compound & space group & system & theory & remark & result \\
\hline
Ru8PdPt & R3m & (0001) surface & r2SCAN & on the Pd side of (0001), next to Pd & r²SCAN barrier height Eb for dissociative chemisorption of gaseous H2 0.02 eV; r2SCAN E_act for H2_ads dissociation 0.13 eV; DFT-r2SCAN transition-state energy for bond cleavage in H2 0.02 eV; r2SCAN dissociative adsorption energy of H2 (adjacent fragments) -0.67 eV \\
MgNi2Ga2 & P-3m1, no. 164 & (11-20) surface & r2SCAN & on (11−20), nearest to Ni & r²SCAN barrier height Eb for dissociative chemisorption of gaseous H2 0.09 eV \\
Y3NbO7 & C2221, no. 20 & (101) surface & r2SCAN & on (101), next to Nb and O & r²SCAN barrier height Eb for dissociative chemisorption of gaseous H2 0.86 eV; r2SCAN E_act for H2_ads dissociation 0.98 eV; DFT-r2SCAN transition-state energy for bond cleavage in H2 0.86 eV \\
YRhGe2 & Cmcm & (131) surface & r2SCAN & on (131), nearest to Rh & r²SCAN barrier height Eb for dissociative chemisorption of gaseous H2 0.13 eV \\
NiCu16ZnGe6 & Pm, no. 6 & (001) surface & r2SCAN & on the Cu2ZnGe3 side of (001), nearest to Ni & r²SCAN barrier height Eb for dissociative chemisorption of gaseous H2 0.4 eV \\
Th2CuGa2Si3 & P3m1, no. 156 & (0001) surface & r2SCAN & on the second side of (0001), nearest to Ga and Si & r²SCAN barrier height Eb for dissociative chemisorption of gaseous H2 1.2 eV; DFT-r2SCAN transition-state energy for bond cleavage in H2 1.20 eV \\
Hf3Cd4B4 & R-3m, no. 166 & (0001) surface & r2SCAN & on (0001), next to Cd & r²SCAN barrier height Eb for dissociative chemisorption of gaseous H2 1.51 eV; DFT-r2SCAN transition-state energy for bond cleavage in H2 1.51 eV; r2SCAN dissociative adsorption energy of H2 (adjacent fragments) 0.74 eV \\
Hf3PbB5 & R-3m, no. 166 & (0001) surface & r2SCAN & on (0001), next to Pb & r²SCAN barrier height Eb for dissociative chemisorption of gaseous H2 1.89 eV; r2SCAN dissociative adsorption energy of H2 (adjacent fragments) 1.53 eV; DFT-r2SCAN transition-state energy for bond cleavage in H2 1.89 eV \\
Ni2Al2Si & P-3m1, no. 164 & (11-20) surface & r2SCAN & on (11−20), nearest to Ni & r²SCAN barrier height Eb for dissociative chemisorption of gaseous H2 0.17 eV \\
Nb6As5S4 & P-62m, no. 189 & (0001) surface & r2SCAN & on (0001), nearest to As and S & r²SCAN barrier height Eb for dissociative chemisorption of gaseous H2 0.9 eV; DFT-r2SCAN transition-state energy for bond cleavage in H2 0.90 eV; r2SCAN dissociative adsorption energy of H2 (adjacent fragments) -0.10 eV \\
Sr2LaTaO6 & P21/c, no. 14 & (100) surface & r2SCAN & on (100), next to La, O and Sr & r²SCAN barrier height Eb for dissociative chemisorption of gaseous H2 0.01 eV; r2SCAN E_act for H2_ads dissociation 0.13 eV; DFT-r2SCAN transition-state energy for bond cleavage in H2 0.01 eV \\
Ni2Cu3Zn4Sn & R3m, no. 160 & (0001) surface & r2SCAN & on the Cu side of (0001), next to Cu & r²SCAN barrier height Eb for dissociative chemisorption of gaseous H2 0.6 eV; r2SCAN E_act for H2_ads dissociation 0.74 eV; DFT-r2SCAN transition-state energy for bond cleavage in H2 0.60 eV \\
Zr5Hg4C4 & P-3m1, no. 164 & (0001) surface & r2SCAN & on (0001), next to Hg & r²SCAN barrier height Eb for dissociative chemisorption of gaseous H2 1.63 eV; DFT-r2SCAN transition-state energy for bond cleavage in H2 1.63 eV; r2SCAN dissociative adsorption energy of H2 (adjacent fragments) 1.15 eV \\
Rh3SbTe2 & Cmcm, no. 63 & (010) surface & r2SCAN & on the second side of (010), nearest to Rh & r²SCAN barrier height Eb for dissociative chemisorption of gaseous H2 0.17 eV \\
strontium zinc oxide & Pnma, no. 62 & (101) surface & r2SCAN & on (101), next to O and Sr & r²SCAN barrier height Eb for dissociative chemisorption of gaseous H2 0.25 eV; r2SCAN E_act for H2_ads dissociation 0.35 eV; DFT-r2SCAN transition-state energy for bond cleavage in H2 0.25 eV; r2SCAN dissociative adsorption energy of H2 (adjacent fragments) 0.19 eV \\
La4Ga2O9 cuspidine & - & (11-1) surface & r2SCAN & on (11−1), with the saddle 0.05 eV below the gas & r²SCAN barrier height Eb for dissociative chemisorption of gaseous H2 0 eV \\
TcGaGe & Cmcm & (010) surface & r2SCAN & on (010), next to Ga and Ge & r²SCAN barrier height Eb for dissociative chemisorption of gaseous H2 0.53 eV; DFT-r2SCAN transition-state energy for bond cleavage in H2 0.53 eV; r2SCAN dissociative adsorption energy of H2 (adjacent fragments) -0.36 eV \\
Ti2HgCdB3 & P-3m1, no. 164 & (0001) surface & r2SCAN & on (0001), next to Hg & r²SCAN barrier height Eb for dissociative chemisorption of gaseous H2 1.54 eV; DFT-r2SCAN transition-state energy for bond cleavage in H2 1.54 eV; r2SCAN dissociative adsorption energy of H2 (adjacent fragments) 1.30 eV \\
copper indium sulfide & C222, no. 21 & (101) surface & r2SCAN & on (101), next to In and S & r²SCAN barrier height Eb for dissociative chemisorption of gaseous H2 0.75 eV; r2SCAN E_act for H2_ads dissociation 0.81 eV; DFT-r2SCAN transition-state energy for bond cleavage in H2 0.75 eV; r2SCAN dissociative adsorption energy of H2 (adjacent fragments) 0.59 eV \\
Ni2SnSb & Pmmn, no. 59 & (101) surface & r2SCAN & on (101), nearest to Ni & r²SCAN barrier height Eb for dissociative chemisorption of gaseous H2 0.21 eV \\
Y3Pd3Ga8 & Immm, no. 71 & (001) surface & r2SCAN & on (001), nearest to Ga and Y & r²SCAN barrier height Eb for dissociative chemisorption of gaseous H2 0.02 eV; r2SCAN E_act for H2_ads dissociation 0.21 eV; DFT-r2SCAN transition-state energy for bond cleavage in H2 0.02 eV \\
perovskite SrIrO3 & Pnma & (100) surface & r2SCAN & on (100), nearest to Ir and O & r²SCAN barrier height Eb for dissociative chemisorption of gaseous H2 0.75 eV \\
SrLaPTe & R3m, no. 160 & (11-20) surface & r2SCAN & on (11−20) & r²SCAN barrier height Eb for dissociative chemisorption of gaseous H2 0 eV \\
InHf2ZrS6 & R-3, no. 148 & (0001) surface & r2SCAN & on (0001), next to Hf, S and Zr & r²SCAN barrier height Eb for dissociative chemisorption of gaseous H2 2.56 eV; DFT-r2SCAN transition-state energy for bond cleavage in H2 2.56 eV \\
Mo2OsAs7 & I4/mmm, no. 139 & (112) surface & the study of a molecule's splitting in DFT (r²SCAN, on a path from the gas that only a learned potential relaxed) & on (112) & r²SCAN barrier height Eb for dissociative chemisorption of gaseous H2 0 eV \\
La2MnO4 & P42/ncm, no. 138 & (100) surface & r2SCAN & on (100), next to Mn and O & r²SCAN barrier height Eb for dissociative chemisorption of gaseous H2 0.42 eV \\
Mg2Pt2SbTe & P-4m2 & (112) surface & r2SCAN & on (112), nearest to Pt & r²SCAN barrier height Eb for dissociative chemisorption of gaseous H2 0.14 eV; DFT-r2SCAN transition-state energy for bond cleavage in H2 0.14 eV \\
Li10Mg2O7 & C2/m, no. 12 & (11-1) surface & r2SCAN & on (11−1), next to Li and O & r²SCAN barrier height Eb for dissociative chemisorption of gaseous H2 0.24 eV; r2SCAN E_act for H2_ads dissociation 0.34 eV; DFT-r2SCAN transition-state energy for bond cleavage in H2 0.24 eV \\
HfGe & Cmcm, no. 63 & (010) surface & r2SCAN & on (010), next to Ge and Hf & r²SCAN barrier height Eb for dissociative chemisorption of gaseous H2 0.63 eV; r2SCAN E_act for H2_ads dissociation 0.94 eV; DFT-r2SCAN transition-state energy for bond cleavage in H2 0.63 eV; r2SCAN dissociative adsorption energy of H2 (adjacent fragments) 0.57 eV \\
manganese chromite & Fd-3m, no. 227 & (100) surface & r2SCAN & on (100), next to Cr and O & r²SCAN barrier height Eb for dissociative chemisorption of gaseous H2 0.89 eV; r2SCAN E_act for H2_ads dissociation 1.06 eV; DFT-r2SCAN transition-state energy for bond cleavage in H2 0.89 eV; r2SCAN dissociative adsorption energy of H2 (adjacent fragments) 0.45 eV \\
TiNiCuSn & F-43m, no. 216 & (110) surface & r2SCAN & on (110), with the saddle 0.10 eV below the gas & r²SCAN barrier height Eb for dissociative chemisorption of gaseous H2 0 eV \\
La2YAlBr3 & P4/mmm, no. 123 & (100) surface & r2SCAN & on the LaYAlBr side of (100), nearest to Al and Y & r²SCAN barrier height Eb for dissociative chemisorption of gaseous H2 0.07 eV; r2SCAN E_act for H2_ads dissociation 0.39 eV; DFT-r2SCAN transition-state energy for bond cleavage in H2 0.07 eV \\